monoclinic Fr2Zn2Te3 (C2/m), (010) face, 4.5 Å thick film | r2SCAN+D3(BJ) (remark: doubtful: the cells may differ in a second way, such as a distortion that only some of them made, so their differences needn't come from the stated change) | conduction band minimum below the vacuum level 1.92 eV